First-principles data

Nb4C3Cl2 (space group P-3m1) by vdW-DF3-opt2 => mass per unit volume 6.33 g/cc, D(E_F) 0.299 per eV per atom
Nd4Cd15S21 (space group P31m) by Meep, on r2SCAN with the gap of HSE06 => wire grid polarizer contrast ratio at 193 nm 39.6 dB, transmission of the wire grid at 193 nm 26 %
strontium metatantalate (space group P-31m) by r2SCANh => total magnetic moment per atom 0.00 μ_B/atom
magnesium silicon nitride (space group Pmc21) by r²SCAN => mass per unit volume 3.16 g/cc, energy above the convex hull of competing phases 73 meV atom⁻¹, cohesive energy 5.28 eV/atom [expt.: MgSiN2 (Pna21): density 3140 kg/m³ (ceramic, 300 K)]
Ag3SiTe3 (space group R-3) by r2SCAN+rVV10 => formation energy per atom -0.02 eV/atom
strontium aluminate (space group C2) by r²SCAN => high-frequency dielectric constant ε_∞ 2.75, lowest optical phonon frequency at Γ 73 1/cm, wavenumber of the highest vibrational mode at the Brillouin zone center with TO–LO splitting 946 1/cm
NaBi4Mg2O4F9 (space group Cc) by HSE => total magnetic moment per atom 0.00 μ_B/atom
sodium nickel oxide (space group Pmmn) by r2SCAN+U => shear modulus μ 78 GPa, E-modulus 192 GPa
Ti5B4C3 (space group P-3m1) by r²SCAN => bulk elastic modulus 257 GPa
RbNaAl2Te4 (space group P4/mcc) by HSE => calculated direct band gap 2.28 eV
LaBi2Te4I(0001) slab (space group P3m1), alternate slab termination by r2SCAN+rVV10 => γ_surf 0.13 J/m²
LaSmTa2O8 (space group P21) by r²SCAN => bulk elastic modulus 149 GPa
tetragonal barium titanate by r2SCAN+rVV10 with independent particles and HSE06's gap, at long wavelengths => Δn(ω→0) in the IPA 0.043, n(0) (IPA) 2.25 [expt.: size of the birefringence 0.064 (single crystal, at 600 nm), refractive index 2.365 (at 546 nm)]
CaCuPt2O6 (space group Cmmm) by r2SCAN, Reuss's bound at 300 K => Reuss bulk modulus K_R at 300 K (r2SCAN) 189.6 GPa
Ge15Si3Se28S8 (space group C2) by HSEsol => total magnetic moment per atom 0.00 μ_B/atom
TiNbVO6 (space group Pc) by TASK => calculated difference between the minimum direct gap and the fundamental gap with the TASK functional 0.00 eV
copper(III) oxide (space group Fdd2) by r²SCAN => formation energy per atom -0.55 eV/atom
PdCdAs (space group F-43m) by r²SCAN => bulk elastic modulus 103 GPa
GeSb2 (space group P-3m1) by r2SCAN+rVV10 => current spin polarisation (positive for majority spin) 0.00 %, square root of the Fermi-surface average of v_F² 16.12 10⁵ m/s, minimum directional plasma frequency 10.81 eV, ρλ product 6.9 10⁻¹⁶ Ω m², resistivity–mean free path product along the most favorable axis 6.9 10⁻¹⁶ Ω m², ρ_0λ along the worst transport axis 6.9 10⁻¹⁶ Ω m²
LaMgSb2 (space group Pbcm) by optB86b-vdW => V/N 28.9 Å³ per atom
ZnMn4Fe3N8 (space group P-4m2) by r²SCAN => mass per unit volume 5.40 g/cc, energy above the convex hull of competing phases 50 meV atom⁻¹, cohesive energy 4.47 eV/atom, D(E_F) 0.28 per eV per atom
CoZn3 (space group P-6m2) by r²SCAN => V/N 13.0 Å³ per atom
SrCdO2 (space group Pnma) by r²SCAN => mass per unit volume 6.37 g/cc, energy above the convex hull of competing phases -8 meV atom⁻¹, cohesive energy 4.25 eV/atom
ZnSnSbP (space group Cc) by r2SCAN+rVV10 => bulk elastic modulus 61 GPa
chalcopyrite MgSnSb2 by r2SCAN+rVV10 => mass per unit volume 4.68 g/cc, energy above the convex hull of competing phases 22 meV atom⁻¹, cohesive energy 2.91 eV/atom
LiHfRhSn (space group F-43m) by r2SCAN+rVV10 => mass per unit volume 10.38 g/cc, energy above the convex hull of competing phases -79 meV atom⁻¹, cohesive energy 5.18 eV/atom
Ta2WCN2 (space group P3m1) by r2SCAN, with independent particles => film extinction coefficient at 365 nm 1.91, index of refraction of the film at 365 nm 4.03
CaPb4Se5 (space group P4/nmm) by perturbation theory (r2SCAN) => high-frequency dielectric constant used as input to AMSET 13.9
W5Ir2B14 (space group Cmcm) by r²SCAN => shear modulus μ 256 GPa, E-modulus 606 GPa
Pb2ZrTiO6 (space group R3m) by HSE => calculated direct band gap 3.93 eV
Ni8Cu (space group I4/mmm) by r²SCAN => highest magnetic moment on any atom 0.77 μB, magnetization 0.69 T, spin polarization ratio at the Fermi energy (absolute value) 79 %, energy of the lowest non-ferromagnetic order relative to the ferromagnetic state 50 meV per magnetic atom
Bi4WO8Te (space group Pnc2) by r²SCAN => shear modulus μ 41 GPa, E-modulus 101 GPa